Simulation summary

Formula, Symmetry, Case, Method, Remark, Result
wurtzite GaN, "P6₃mc, no. 186", "Cd_Ga–Zn_Ga pair, charge -1, spin 1/2, about C1 symmetry, nucleus: N with 3 Ga at 1.92 to 1.93 Å and 1 Zn at 2.02 Å, 3.07 Å from the atom with the most spin", HSE, "the sign means little, as η is near 1", e²Qq/h (¹⁴N) -0.34 MHz; η 0.99
hexagonal BN, -, "N_B–V_B pair, at the measured lattice, charge -2, spin 1/2, about C1 symmetry, nucleus: N with 1 N at 1.42 Å and 2 B at 1.44 to 1.47 Å, 1.42 Å from the atom with the most spin", r²SCAN on HSE06 geometries, -, e²Qq/h (¹⁴N) 4.82 MHz; site spin magnetisation (Voronoi-cell integration) 0.034 electrons
beta-Si₃N₄, -, "Hg_Si, charge 0, spin 1, about Cs symmetry, nucleus: N with 2 Si at 1.65 to 1.67 Å and 1 Hg at 2.04 Å, 3.45 Å from the atom with the most spin, mean of 2 alike", r²SCAN on HSE06 geometries, -, e²Qq/h (¹⁴N) -2.04 MHz; site spin magnetisation (Voronoi-cell integration) 0.094 electrons
wurtzite AlN, P63mc, "Ti on Al's site next to Zr on Al's site, charge +1, spin 1/2, about Cs symmetry, nucleus: N with 3 Al at 1.88 to 1.93 Å, 1 Ti at 2.05 Å and 1 Zr at 2.87 Å, 2.05 Å from the atom with the most spin", r²SCAN on HSE06 geometries, -, e²Qq/h (¹⁴N) -0.57 MHz; site spin magnetisation (Voronoi-cell integration) 0.043 electrons
Si2N2O, Cmc21, "F on O's site next to P on Si's site, charge -1, spin 1/2, about C1 symmetry, nucleus: N with 2 Si at 1.66 to 1.67 Å and 1 P at 2.13 Å, 2.13 Å from the atom with the most spin", r²SCAN on HSE06 geometries, this charge is never the stable one, e²Qq/h (¹⁴N) -1.83 MHz; site spin magnetisation (Voronoi-cell integration) 0.125 electrons